Within HSE, ZnCr3(SO4)6 (space group R3, #146) is found to have an enthalpy of formation of -1.6 eV/atom.

MgBe13 (space group Fm-3c, #226) was studied in r²SCAN, where its net magnetization equals 0.0 μB per atom.

delta-TaN (space group Fm-3m) was studied in r²SCAN, where its G-modulus equals 120 GPa and its modulus of elasticity equals 324 GPa. In experiments on TaN (hcp), the Young's modulus is 575.6 GPa.

Within r²SCAN, InSnO3 (space group P-31m, #162) is found to have an average volume per atom of 17 Å³/atom.

Ca3AlSb3 (space group Pnma, #62) was studied in r²SCAN, where its net magnetization equals 0.0 μB per atom.

Ti3Zn3N (space group Fd-3m, #227) was studied in r²SCAN (remark: the magnetic order is undecided), where its net magnetization equals 0.0 μB per atom.

Within phonons alone in r2SCAN, at 300 K, Mo2BC (space group Cmcm, #63) is found to have a r2SCAN electron mean free path at 300 K, including any spin-orbit correction of 3.9 nm and a ρph(300 K) from r2SCAN with any SOC correction of 42.68 μΩ-cm.

Within a model fitted to full electron-phonon transport (PBEsol, on bands fitted to HSE06's, with spin-orbit coupling), RhAsS (space group P213) is found to have a peak directionally averaged thermoelectric power factor for holes, predicted by a model fit to full matrix elements of 58 μW/(cm K²).